DFT results

1. TaNbCN in P3m1, no. 156, on the lattice of TaMoCN: r2SCAN meta-GGA intrinsic resistivity at 300 K 28.7 μΩ cm
2. TiTaRe2 in P4mm: r2SCAN meta-GGA intrinsic resistivity at 300 K 10.4 μΩ cm
3. α-titanium in P63/mmc, no. 194, -1.6% biaxial strain in the (0001) plane: r2SCAN meta-GGA intrinsic resistivity at 300 K 42.7 μΩ cm [measured: unstrained Ti (hcp, P63/mmc): resistivity 43.1 μΩ cm]
4. AlNbC2 in R-3m, no. 166: DFT (PBEsol) intrinsic resistivity at 300 K 22.6 μΩ cm
5. blue gold (AuIn2), +1.6% biaxial strain in the (001) plane, other dimensions held: r2SCAN meta-GGA intrinsic resistivity at 300 K 9.1 μΩ cm [measured: unstrained AuIn2 (Fm-3m): resistivity 6.3 μΩ cm (273 K)]
6. fcc calcium in Fm-3m, no. 225: DFT (PBEsol) intrinsic resistivity at 300 K 9.7 μΩ cm [measured: resistivity 3.43 μΩ cm (fcc, 273 K)]
7. NbZrN2 in P-6m2, no. 187: DFT (PBEsol) intrinsic resistivity at 300 K 23.6 μΩ cm
8. Hf2Al in I4/mcm, no. 140, on the lattice of Hf2Ni: DFT (PBEsol) intrinsic resistivity at 300 K 32.1 μΩ cm